{"compound": "(11-20) MgZn3S2Se2 surface", "space_group": "#156", "system": "6.0 Å film", "method": "PW91", "remark": "doubtful: it includes the strain energy of another functional's geometry", "specific surface energy [J/m^2]": 0.43}
{"compound": "HfTiC", "space_group": "R3m", "system": "(11-20) surface, 4.8 Å film", "method": "DFT-LDA", "work function [eV]": 3.08}
{"compound": "Zn2SeTe", "space_group": "P-4m2", "system": "neutral Te vacancy, 32-atom cell", "method": "DFT (PBEsol)", "avg. 1NN radial relaxation around the defect (+ outward, − inward) [Å]": -0.154, "maximum host-atom displacement [Å]": 0.826}
{"compound": "(001) rock salt ZrN surface", "space_group": "#225", "system": "15.9 Å film", "method": "PBE+rVV10L", "density of states within about 0.2 eV of the Fermi energy [states/eV per atom]": 0.344}
{"compound": "LaZrBr2", "space_group": "#160", "method": "PBE+D3(BJ)", "density of states within about 0.2 eV of the Fermi energy [states/eV per atom]": 1.123, "Fermi velocity averaged over the Fermi surface [10⁵ m/s]": 1.003}
{"compound": "Nb2WCN2", "space_group": "#156", "system": "phosphorus dopant on a carbon site, 1 in 4", "method": "DFT (PBEsol)", "density of states within about 0.4 eV of the Fermi energy [states/eV per atom]": 0.158}
{"compound": "GeTe", "system": "(11-20) film, about 10 Å thick, with Pb for the outermost Ge", "method": "RPBE", "ionization potential (IP) [eV]": 3.78}
{"compound": "CuSnO2", "space_group": "#99", "system": "2D slab, 2 layers", "method": "r²SCAN+SOC", "remark": "doubtful", "work function [eV]": 5.14}
{"compound": "(11-20) Rb2LiFeF6 surface", "space_group": "#164", "system": "12.1 Å film", "method": "DFT (PBEsol)", "remark": "doubtful: it includes the strain energy of another functional's geometry", "specific surface energy [J/m^2]": 0.29}
{"compound": "(110) zinc blende CdO surface", "system": "9.0 Å film", "method": "DFT (PBEsol)", "specific surface energy [J/m^2]": 0.82, "measured": "CdO (Fm-3m): mean surface energy 0.5 J/m² (rough surface enthalpy from heat of dissolution of powder, heat of solution calorimetry)"}
{"compound": "Ge2Sb2Te5", "space_group": "#8", "method": "r2SCAN meta-GGA", "remark": "doubtful: it includes the strain energy of another functional's geometry", "formation energy from the elements [eV atom⁻¹]": -0.03, "measured": "Ge2Sb2Te5 (layered tetradymite-like, P-3m1): formation enthalpy -96.16 kJ/mol (298 K, silver-saturated, extrapolated from 455-505 K, EMF of galvanic cells)"}
{"compound": "Ge4SSeTe2", "space_group": "#11", "system": "2D slab, 2 layers", "method": "DFT-LDA", "electron affinity χ [eV]": 4.08}